DFT results

DFT-HSE06 gives a substitutional Fe impurity at the Hf site in ordered Hf₀.₅Zr₀.₅O₂ (No. 7) (polar orthorhombic phase, Hf and Zr in alternate (001) planes, charge 0, spin 3, about C1 symmetry, nucleus: O with 2 Zr at 2.02 to 2.15 Å and 1 Fe at 2.03 Å, 2.03 Å from the atom with the most spin) (remark: a lower, rearranged state exists) a principal ¹⁷O hyperfine value (smallest in size) of -7.30 MHz, a principal ¹⁷O hyperfine value (middle in size) of -7.79 MHz, a principal ¹⁷O hyperfine value (largest in size) of -15.4 MHz and a core-polarization part of the isotropic ¹⁷O hyperfine coupling of 2.79 MHz.